Calculated properties

monoclinic Y4HfC3N2 in Cm by DFT (r2SCAN) => formation energy from the elements -1.03 eV/atom
tetragonal Mg2TiPd9 in P4/mmm, neutral Pd vacancy (VPd) (site 2 of 4), 48-atom cell by DFT (r2SCAN) => mean outward NN displacement Δr around the defect -0.038 angstrom, largest atomic shift in the host crystal 0.061 angstrom
C15 TaV2, Nb on the vanadium site (Nb_{V}), 1 in 16 by DFT (r2SCAN) => substitution energy E_sub 0.35 eV
Mg2Ga in P-62m, (10-10) surface, 13.4 Å film by DFT (r2SCAN) => D(E) averaged from about 0.2 eV below to about 0.2 eV above E_F 0.273 states/eV per atom
orthorhombic Ac2FeN3 in Immm, P on the N site (PN) (next to 2 Fe), 1 in 18 by DFT (PBEsol) (remark: doubtful: the moment doesn't fit the electron count, so bands are partly filled on this k-mesh) => total spin magnetic moment of the cell 0.600 Bohr magnetons, highest spin moment of any atom 2.031 Bohr magnetons
tetragonal Rb2VF4 in I4/mmm, Cs on the Rb site (Cs_{Rb}), 1 in 8 by DFT (PBEsol) => total spin magnetic moment of the cell 0.000 Bohr magnetons, highest spin moment of any atom 2.319 Bohr magnetons
orthorhombic cesium iodate (CsIO3) in Pmn2_1, S on the O site (SO) (5-fold site), 1 in 18 by hybrid DFT (HSE06) => substitution energy E_sub 1.94 eV
orthorhombic-I HfO2 in Pbca, (010) surface, 10.0 Å film by DFT (PBEsol) => computed band-gap energy 3.84 eV [measured: bulk HfO2 (amorphous): band gap = 5.7 eV (electron energy loss spectroscopy)]